Computed values

crystal & space group & system & functional & remark & result \\
\hline
hexagonal delafossite CuScO$_2$ & - & - & PBEsol+U & - & lowest optical phonon frequency at Γ (imaginary shown as negative) 45.75 cm⁻¹; one-third of the trace of the high-frequency dielectric tensor 5.261; mean long-wavelength refractive index 2.294; optical anisotropy Δn (n$_e$ − n$_o$) -0.103 \\
LiRh & P-6m2 & - & MACE-MPA-0 (machine-learned potential) & without LO-TO splitting & ω$_{max}$(Γ) 399 cm⁻¹ \\
GaBrI$_2$ & #12 & under an applied pressure of 4.5 GPa & HSE06+D3 & - & calculated minimum direct energy gap 3.285 eV \\
NbAl$_2$LiO$_6$ & #146 & - & SevenNet-0+D3(BJ) (machine-learned potential) & - & formation energy from the elements -2.8 eV per atom \\
ZnPt$_5$ & #123 & - & PET-OMat-S (machine-learned potential) & - & formation energy from the elements -0.2 eV per atom \\
AlRu$_3$Ti$_2$ & #123 & (001) biaxial strain, ε = +1.2% & r²SCAN+SOC & doubtful & average DOS within approximately ±0.2 eV of the Fermi level 0.433 states/eV per atom \\
InLi$_2$Cl$_3$ & #115 & under an applied pressure of 4 GPa & DFT-HSE06 & - & calculated minimum direct energy gap 3.955 eV \\
HfSSe & Pnma & - & DFT-HSE06 & - & formation energy from the elements -1.5 eV per atom \\
GaIn$_3$N$_3$Sb & #160 & - & DFT-HSE06 & - & average DOS within approximately ±0.2 eV of the Fermi level 0.146 states/eV per atom \\
tetraindium tritelluride & #166 & - & DFT (LDA) & - & average DOS within approximately ±0.2 eV of the Fermi level 0.477 states/eV per atom \\
NaGeO$_6$I & #149 & (0001) biaxial strain, ε = -1% & DFT-HSE06 & - & unit-cell parameter a 4.946 Å; c lattice constant 5.297 Å; mass density 4.714 g/cm3; ⟨d$_{NN}$⟩ 1.936 Å; shortest I nearest-neighbour distance 1.870 Å; longest I bond length in the first coordination shell 1.870 Å \\
Ti2V2NiZn & I-4m2 & - & DFT (LDA) & - & average DOS within approximately ±0.4 eV of the Fermi level 1.206 states/eV per atom \\